GGA-PBEsol gives intermetallic V₄PdGa₃ (P4̄m2) a shear modulus of 61 GPa and a Young's modulus of 162 GPa.
HSE predicts that Nb₃TeI₆Br (P3m1) has a calculated band gap of 1.2 eV.
r²SCAN gives GaAl3O6 (Pc) a density of 4.67 g/cm³, an energy above competing phases of 12 meV/atom and a cohesive energy of 6.06 eV/atom.
r²SCAN predicts that MgCo2Be8Si (P-4m2) has a formation energy of -0.2 eV per atom.
r²SCAN gives intermetallic Ta₂NbCo₉ (R3̄m) a largest atomic moment of 0.99 μB, a magnetisation of 0.46 T, a size of the spin polarisation at Fermi level of 90 % and a lead of parallel spins over the best other order of 9 meV per magnetic atom.
r²SCAN+U predicts that Fe9O14 (P-1) has a volume of 10 Å³ per atom.
derived from diffusion Monte Carlo on cohesion (with LDA's fixed nodes) and from the RPA on formation and cohesion (on r²SCAN's orbitals) predicts that AlB₃C₃ (R3̄c) has a shortfall of the RPA's cohesive energy of 0.42 eV per atom.
r²SCAN gives HfScLaCaO₆ (P2₁) a formation energy of -3.7 eV per atom.
r²SCAN predicts that the manganese iron boride MnFeB (C2/c) has an angle from collinear of the spiral's nearest spins that turn of 35 °.
HSE predicts that AgAc₄GeP₃ (R3m) has a calculated band gap of 0.0 eV.
PBEsol+DMFT at 600 K, paramagnetic predicts that the potassium nickel oxide KNi₂O₄ (P2₁/m) (double counting: following, kelvin: 600) has a gap of the paramagnet by DMFT of 0.0 eV, a mass enhancement by DMFT of 3.50, an electronic heat capacity coefficient γ by DMFT, per formula unit of 43.2 mJ/(mol K²), a paramagnet's largest lasting local moment along one axis by DMFT of 1.00 μB and a largest instantaneous local moment along one axis by DMFT of 1.36 μB.
G0W0 with the Bethe-Salpeter equation (from r²SCAN) gives BaBeBF₇ (P2₁) a calculated optical gap by G0W0 and the Bethe-Salpeter equation of 10.81 eV, an energy of the lowest direct exciton by G0W0 and the Bethe-Salpeter equation of 10.83 eV and a calculated binding energy of the exciton that the optical gap counts of 1.94 eV.
r²SCAN gives zinc-blende manganese telluride a density of 4.83 g/cm³, an energy above competing phases of 21 meV/atom and a cohesive energy of 3.34 eV/atom. Experimentally, MnTe (P63/mmc) has a cohesive energy of 585 kJ/mol (heats of formation). Experimentally, MnTe (hexagonal, P63/mmc) has a density of 6 g/cm³ (298 K).
r²SCAN predicts that LaO2 (C2/m) has a calculated band gap of 0.1 eV.
r²SCAN gives the copper magnesium zinc oxide Cu₂Mg₂ZnO₅ (C2/m) a volume of 10 Å³ per atom.
r²SCAN+U gives V₃ScMn₂Mg₈LiO₁₅ (Cm) a formation energy of -2.7 eV per atom.
r²SCAN gives IrCoFe₂ScY (Cm) a density of 8.63 g/cm³, an energy above competing phases of 95 meV/atom, a cohesive energy of 5.30 eV/atom and a states at Fermi level of 0.49 per eV per atom.
r²SCAN predicts that Ba2Fe3PdAs4 (Ibam) has a largest atomic moment of 2.90 μB, a magnetisation of 0.00 T, a size of the spin polarisation at Fermi level of 0.00 % and a lead of parallel spins over the best other order of -230 meV per magnetic atom.
r²SCAN gives BaV2Sb2 (Pnma) a volume of 29 Å³ per atom.
r²SCAN predicts that BaHg₂As₂O₈ (P1̄) has a bulk modulus of 60 GPa.
r²SCAN predicts that the iron silicide Fe₃Si₅ (I4/mcm) has a magnetic moment of 0.0 μB per atom.
r²SCAN predicts that Ba2SrGe2 (R-3) has a formation energy of -0.6 eV per atom.
r²SCAN+U gives the chromium tungsten oxide CrWO₃ (R3̄) a shear modulus of 72 GPa and a Young's modulus of 195 GPa.
r²SCAN gives intermetallic RhPdSn (Pnma) a magnetic moment of 0.0 μB per atom.
r²SCAN+rVV10 predicts that the potassium gold arsenide KAu₂As (I4̄2d) has a magnetic moment of 0.0 μB per atom.
r²SCAN predicts that the silver hafnium iridium oxide Ag₂HfIrO₅ (Pm) has a calculated band gap of 0.0 eV.
r²SCAN+rVV10 predicts that Ni2Au2Se5 (Pm) has a volume of 19 Å³ per atom.
r²SCAN+rVV10 gives GaHF₄ (P2₁/c) a formation energy of -2.5 eV per atom.
r²SCAN predicts that intermetallic NbV₅AuSn (Pmm2) has a shear modulus of 72 GPa and a Young's modulus of 185 GPa.
r²SCAN gives Mn3Sn (Pm-3m) a magnetic moment of 1.1 μB per atom.
r²SCAN+rVV10 gives a (111)-oriented surface of Li₅SbTe (I4₁md) a surface energy of 0.5 J/m².
r²SCAN predicts that the hafnium tungsten nitride Hf₃WN₆ (R3) has a volume of 12 Å³ per atom.